compound	symmetry	functional	result
orthorhombic LaRu2Si	#63	DFT (r2SCAN)	cell volume per atom 19.0 Å3/atom
orthorhombic TaNb3W2Mo6	#71	DFT (r2SCAN)	per-atom electron population of the occupied Mo(4d) states 5.2; band center ε_4d − EF of occupied Mo states -2.42 eV
Ba12Cl5F19	P-62m	r2SCAN shifted to the HSE06 gap	long-wavelength index of refraction 1.62; optical dielectric constant 2.62; refractive index at a wavelength of 589 nm 1.63; Δn(λ → ∞) 0.006; birefringence at 589 nm 0.006; reciprocal dispersive power 68
triclinic K2TaF8	#2	r2SCAN shifted to the HSE06 gap	long-wavelength index of refraction 1.41; optical dielectric constant 1.98; refractive index at a wavelength of 589 nm 1.42; Δn(λ → ∞) 0.106; birefringence at 589 nm 0.125; reciprocal dispersive power 42
cubic HfTcCoSn	#216	DFT (r2SCAN)	computed bandgap 0.00 eV
rhombohedral Th2RuSe	#166	r2SCAN+rVV10	N(EF) including spin-orbit coupling 0.27 per eV per atom
triclinic Am3NbO7	#2	DFT (r2SCAN)	formation energy -3.22 eV atom⁻¹
Ba2Ag2SeS2	C2/m	r2SCAN+rVV10	elastic tensor component C11 67.1 GPa; elastic tensor component C12 37.4 GPa; elastic tensor component C13 33.6 GPa; elastic tensor component C22 98.2 GPa; elastic tensor component C23 23.1 GPa; elastic tensor component C33 75.9 GPa
La2LuSi2	P4/mbm	DFT (r2SCAN)	formation energy -0.75 eV atom⁻¹
monoclinic ZrPN3	#15	DFT (r2SCAN)	mean Bader charge on zirconium atoms 2.48 e; mean Bader charge on phosphorus atoms 3.58 e; mean Bader charge on nitrogen atoms -2.02 e
Ca3PdAl3Si2	P-62m	DFT (r2SCAN)	average volume of calcium atoms by Bader partitioning 13.4 Å3; average volume of palladium atoms by Bader partitioning 31.7 Å3; average volume of aluminum atoms by Bader partitioning 14.1 Å3; average volume of silicon atoms by Bader partitioning 33.2 Å3
tetragonal Ba4PbF10	#139	r2SCAN + SOC	valence-band spin splitting 0.00 meV; valence-band spin-splitting coefficient α 0.00 eV Å; CB spin splitting 0.00 meV; spin-splitting coefficient α for conduction electrons 0.00 eV Å